SrSn3 (space group R-3m) | r2SCAN | formation energy -0.4 eV per atom
Li4GaGe3 (space group P4/mmm) | r2SCAN | formation energy -0.3 eV per atom
CuPH (space group P4/nmm) | PBEsol | formation energy 0.0 eV per atom
ScIrH3 (space group Cmcm) | PBEsol | formation energy -0.6 eV per atom